Compound & Symmetry & System & Theory & ⁹Be isotropic hyperfine interaction constant a [MHz] & Axial component b of the beryllium-9 hyperfine tensor (A∥ = A$_{iso}$ + 2b) [MHz] & ⁹Be quadrupole coupling constant [MHz] & Nuclear quadrupole coupling asymmetry η & Atomic spin population (Voronoi partitioning) [electrons] & Integrated s spin density inside the atomic PAW sphere [electrons] \\
\hline
4H-carborundum & P6$_{3}$mc & substitutional Be impurity at the Si site complexed with a substitutional Ti impurity at the Si site, 4H polytype, charge -1, spin 1/2, on the hexagonal site of Si and the quasi-cubic site of Si, about C1 symmetry, nucleus: Be with 3 C at 1.82 to 1.84 Å, part of the defect, 2.25 Å from the atom with the most spin & hybrid DFT (HSE06) & 3.51 & -1.52 & 1.61 & 0.11 & 0.055 & -0.002 \\